Calculated properties

According to r2SCAN meta-GGA, the neutral In self-interstitial in In5AgCa2 (No. 139) (32-atom cell) has a largest host-atom relaxation distance of 1.927 angstrom.
At the HSE06 hybrid DFT level, an atomically thin sheet of ordered Zr0.5Ti0.5I2 (remark: doubtful: the cells may be in different spin or electronic states, so their differences needn't come from the stated change) shows a calculated largest energy gap near the Fermi level of 0.589 eV.
According to HSE06 hybrid DFT, the Ti2HfSi2(100) surface (No. 127) (3.4 Å film) has a calculated Eg of 0.00 eV.
At the HSE12 level, Ga substituting for Zn in Y2CuZnAs2O2 (P-4m2) (1 in 4) shows a density of states N(E) averaged over approximately EF ± 0.4 eV of 0.128 states/eV per atom.
According to r2SCAN meta-GGA, Mn3CrMo2 (No. 166) has a density of states N(E) averaged over approximately EF ± 0.4 eV of 1.245 states/eV per atom.
At the r2SCAN meta-GGA level, Au2O3 (Fdd2) shows a conduction-band effective mass of 0.90 m_e.
According to rVV10, Al substituting for Te in InSiTe3 (P-31m) (1 in 18) (remark: doubtful) has a substitution energy of 1.33 eV.
At the HSE06 hybrid DFT level, a Cr atom occupying a Cu lattice site in chalcopyrite GaCuTe2 (1 in 10) shows a calculated largest energy gap near the Fermi level of 1.051 eV, a calculated HOMO-LUMO energy gap ΔEHL of 1.051 eV, a net magnetic moment of the simulation cell (spin only) of 5 μB and a largest local magnetic moment (spin contribution) of 4.232 μB. In experiments on undoped GaCuTe2 (chalcopyrite, I-42d), the band gap is 1.23 eV.
At the r2SCAN+SOC level, a neutral Y vacancy (site 2 of 3) in Y5Ir2Pb (Fmmm) (32-atom cell) shows a density of states N(E) averaged over approximately EF ± 0.4 eV of 0.809 states/eV per atom.
According to HSE06 hybrid DFT, an atomically thin sheet of HfS3 has a VBM depth below vacuum of 6.51 eV.
At the HSE06 hybrid DFT level, the (101) surface of Mg4Pt5Al (P4/mmm) (8.6 Å film) (remark: doubtful: it includes the strain energy of another functional's geometry) shows a surface formation energy of 1.79 J m⁻².
According to HISS, the (110) surface of AuBiO2 (P21/m) (9.2 Å film) has a calculated lowest direct bandgap of 2.789 eV.
According to optB86b-vdW, the TaSr2RbO5(100) surface (No. 71) (8.0 Å film) has an E_vac − E_CBM of 1.73 eV.
At the r2SCAN meta-GGA level, the GaZn4Au(110) surface (No. 123) (7.3 Å film) shows a surface formation energy of 0.48 J m⁻².
According to DFT (PBEsol), a (11-20) film of LiCrSe2 (about 7 Å thick ({110} on the underlying cubic axes), with Cu for the outermost Li) has a magnetization M of 0.75 μB/atom.
At the r2SCAN meta-GGA level, WV3TiTa (No. 160) shows a density of states N(E) averaged over approximately EF ± 0.4 eV of 1.294 states/eV per atom and an E_mix (ref. Ta2V3W and Ti2V3W, both R-3m) of 2.442 meV per atom.